HSEsol gives orthorhombic Ta<sub>3</sub>Nb<sub>2</sub>Au (space group Cmmm, no. 65) a V/N of 17 Å^3/atom.